{"compound": "SnSrSe2", "space_group": "P2_1/c", "method": "r2SCAN+rVV10", "density of states effective mass for electrons [m_0]": 0.86, "effective density of states at the conduction band edge at 300 K [cm^-3]": 2e+19, "gap to the next-higher conduction band [eV]": 0.09, "hole effective mass [m_0]": 0.28, "density-of-states mass md* for holes [m_0]": 0.41, "hole effective density of states (Nv) at 300 K [cm^-3]": 6.6e+18}
{"compound": "SrKRbCl4", "space_group": "I4mm", "method": "r2SCAN+rVV10", "density of states effective mass for electrons [m_0]": 0.48, "effective density of states at the conduction band edge at 300 K [cm^-3]": 8.2e+18, "gap to the next-higher conduction band [eV]": 0.86, "hole effective mass [m_0]": 5.4, "density-of-states mass md* for holes [m_0]": 7.1, "hole effective density of states (Nv) at 300 K [cm^-3]": 4.7e+20}
{"compound": "ZnCs2TeS", "space_group": "P2_1/m", "method": "r2SCAN+rVV10", "density of states effective mass for electrons [m_0]": 0.33, "effective density of states at the conduction band edge at 300 K [cm^-3]": 4.9e+18, "gap to the next-higher conduction band [eV]": 0.22, "hole effective mass [m_0]": 0.92, "density-of-states mass md* for holes [m_0]": 2.5, "hole effective density of states (Nv) at 300 K [cm^-3]": 1e+20}
{"compound": "SnPb2BaBr8", "space_group": "P2/m", "method": "r2SCAN+rVV10", "density of states effective mass for electrons [m_0]": 1.3, "effective density of states at the conduction band edge at 300 K [cm^-3]": 3.6e+19, "gap to the next-higher conduction band [eV]": 0.24, "hole effective mass [m_0]": 0.92, "density-of-states mass md* for holes [m_0]": 1.1, "hole effective density of states (Nv) at 300 K [cm^-3]": 2.9e+19}
{"compound": "InScMgI6", "space_group": "P312", "method": "r2SCAN+rVV10", "density of states effective mass for electrons [m_0]": 4.7, "effective density of states at the conduction band edge at 300 K [cm^-3]": 2.6e+20, "gap to the next-higher conduction band [eV]": 0.05, "hole effective mass [m_0]": 0.64, "density-of-states mass md* for holes [m_0]": 0.63, "hole effective density of states (Nv) at 300 K [cm^-3]": 1.3e+19}
{"compound": "tetragonal InKRb2F6", "method": "r²SCAN", "density of states effective mass for electrons [m_0]": 0.57, "effective density of states at the conduction band edge at 300 K [cm^-3]": 1.1e+19, "gap to the next-higher conduction band [eV]": 3.23, "hole effective mass [m_0]": 6.9, "density-of-states mass md* for holes [m_0]": 26, "hole effective density of states (Nv) at 300 K [cm^-3]": 3.4e+21}
{"compound": "Ag2CePbBr8", "space_group": "P-1", "method": "r2SCAN+rVV10", "density of states effective mass for electrons [m_0]": 32, "effective density of states at the conduction band edge at 300 K [cm^-3]": 4.6e+21, "gap to the next-higher conduction band [eV]": 0.10, "hole effective mass [m_0]": 2.3, "density-of-states mass md* for holes [m_0]": 5.0, "hole effective density of states (Nv) at 300 K [cm^-3]": 2.8e+20}
{"compound": "MgCsH3", "space_group": "Pmmn", "method": "r²SCAN", "density of states effective mass for electrons [m_0]": 0.57, "effective density of states at the conduction band edge at 300 K [cm^-3]": 1.1e+19, "gap to the next-higher conduction band [eV]": 0.37, "hole effective mass [m_0]": 1.9, "density-of-states mass md* for holes [m_0]": 2.0, "hole effective density of states (Nv) at 300 K [cm^-3]": 7.2e+19}
{"compound": "Rb2LiVBr6", "space_group": "C2/m", "method": "r2SCAN+U+rVV10", "density of states effective mass for electrons [m_0]": 14, "effective density of states at the conduction band edge at 300 K [cm^-3]": 1.3e+21, "E(next same-spin CB) − E(lowest CB) [eV]": 1.19, "hole effective mass [m_0]": 11, "density-of-states mass md* for holes [m_0]": 8.8, "hole effective density of states (Nv) at 300 K [cm^-3]": 6.5e+20}
{"compound": "Fr5HBr4", "space_group": "I4/mmm", "method": "r2SCAN+rVV10", "density of states effective mass for electrons [m_0]": 0.65, "effective density of states at the conduction band edge at 300 K [cm^-3]": 1.3e+19, "gap to the next-higher conduction band [eV]": 0.50, "hole effective mass [m_0]": 1.8, "density-of-states mass md* for holes [m_0]": 3.3, "hole effective density of states (Nv) at 300 K [cm^-3]": 1.5e+20}
{"compound": "Sc4Y3LaO12", "space_group": "Pm", "method": "r²SCAN", "density of states effective mass for electrons [m_0]": 3.2, "effective density of states at the conduction band edge at 300 K [cm^-3]": 1.5e+20, "gap to the next-higher conduction band [eV]": 0.16, "hole effective mass [m_0]": 2.1, "density-of-states mass md* for holes [m_0]": 2.4, "hole effective density of states (Nv) at 300 K [cm^-3]": 9.5e+19}
{"compound": "RhSrAsO6", "space_group": "P312", "method": "r²SCAN", "density of states effective mass for electrons [m_0]": 12, "effective density of states at the conduction band edge at 300 K [cm^-3]": 1.1e+21, "E(next same-spin CB) − E(lowest CB) [eV]": 0.10, "hole effective mass [m_0]": 2.0, "density-of-states mass md* for holes [m_0]": 3.6, "hole effective density of states (Nv) at 300 K [cm^-3]": 1.7e+20}
{"compound": "C12H14N2O6S", "space_group": "C2/c", "method": "r2SCAN+rVV10", "density of states effective mass for electrons [m_0]": 4.3, "effective density of states at the conduction band edge at 300 K [cm^-3]": 2.2e+20, "gap to the next-higher conduction band [eV]": 0.00, "hole effective mass [m_0]": 7.2, "density-of-states mass md* for holes [m_0]": 11, "hole effective density of states (Nv) at 300 K [cm^-3]": 8.5e+20}
{"compound": "YCeLiS4", "space_group": "Imma", "method": "r2SCAN+rVV10", "density of states effective mass for electrons [m_0]": 26, "effective density of states at the conduction band edge at 300 K [cm^-3]": 3.3e+21, "gap to the next-higher conduction band [eV]": 0.00, "hole effective mass [m_0]": 1.4, "density-of-states mass md* for holes [m_0]": 6.4, "hole effective density of states (Nv) at 300 K [cm^-3]": 4.1e+20}
{"compound": "RbBa2PuO6", "space_group": "P21/c", "method": "r²SCAN", "density of states effective mass for electrons [m_0]": 16, "effective density of states at the conduction band edge at 300 K [cm^-3]": 1.6e+21, "E(next same-spin CB) − E(lowest CB) [eV]": 0.00, "energy of the opposite-spin conduction band minimum above the CBM [eV]": 0.15, "hole effective mass [m_0]": 4.6, "density-of-states mass md* for holes [m_0]": 3.3}
{"compound": "NpLi2GeSe4", "space_group": "P2/m", "method": "r²SCAN", "density of states effective mass for electrons [m_0]": 11, "effective density of states at the conduction band edge at 300 K [cm^-3]": 8.5e+20, "E(next same-spin CB) − E(lowest CB) [eV]": 0.00, "hole effective mass [m_0]": 0.62, "density-of-states mass md* for holes [m_0]": 1.8, "hole effective density of states (Nv) at 300 K [cm^-3]": 6e+19}